Computed values

Formula  Space group  Theory  Lowest zone-center optical phonon frequency (negative if imaginary) [1/cm]
orthorhombic Ga4AlInN6  Cmmm  DFT-PBEsol  124.9
trigonal Ba2Al3InO8  P3  DFT-PBEsol  -79.10
CaHfN2  Pmmn  PET-OMat-S (machine-learned potential)  -42.24
rhombohedral AgVS2  R3m  PET-OMat-S (machine-learned potential)  -44.17